Computed values

- Ti-alloyed polar Pca2₁ Hf₀.₅Zr₀.₅O₂ with Ti on 6.25% of cation sites, cell and ions relaxed to zero stress, single Hf₁₅Zr₁₅Ti₂O₆₄ SQS cell, single-domain state, 1 along the long axis, 3 along P measured from the fluorite phase: LDA (remark: not checked against measurements) elastic stiffness C44 89 GPa, elastic stiffness C55 93 GPa, elastic stiffness C66 135 GPa
- Gd- and Nb-codoped o-ZrO₂ (Pca2₁), Gd at 12.5% and Nb at 12.5% of the cation sublattice, cell and ions relaxed to zero stress, single Zr₂₄Gd₄Nb₄O₆₄ SQS cell, single-domain state, 1 along the long axis, 3 along P measured from the fluorite phase: r2SCAN (remark: not checked against measurements) elastic stiffness C44 75 GPa, elastic stiffness C55 61 GPa, elastic stiffness C66 102 GPa
- polar orthorhombic (Pca21) Hf0.5Zr0.5O2 with Ce on 6.25% of the cation sites, (111) film at 0% biaxial strain, one quasi-random Hf15Zr15Ce2O64 cell, single domain, axis 1 the long one and 3 along the polarization as counted from fluorite: r2SCAN+rVV10 (remark: not checked against measurements) elastic stiffness C44 89 GPa, elastic stiffness C55 88 GPa, elastic stiffness C66 126 GPa
- Y- and Ta-codoped o-ZrO₂ (Pca2₁), Y at 6.25% and Ta at 6.25% of the cation sublattice, (001) thin film under +2% epitaxial strain, equal biaxial, one Zr₂₈Y₂Ta₂O₆₄ SQS supercell, single-domain, Cartesian 1 along the longest lattice vector of the polar cell, 3 along +P with fluorite as the zero of polarization: r2SCAN (remark: not checked against measurements) elastic stiffness C44 76 GPa, elastic stiffness C55 46 GPa, elastic stiffness C66 87 GPa